HSE06 on r2SCAN geometries gives an O atom (bonded to 3 In and 1 Ga; 2.70 Å from the defect) at an O vacancy (charge +2; the missing O was bonded to 1 In, 1 Ga and 2 Zn; nearest metals Zn at 2.1 Å, In at 2.2 Å, Zn at 2.3 Å, Ga at 2.6 Å and Ga at 3.6 Å) in amorphous InGaZnO4 quenched at 3 K/ps (remark: such values missed their lab check; a learned potential made the glass; includes a lasting rearrangement of the glass) a NQCC C_Q for ¹⁷O of -3.67 MHz.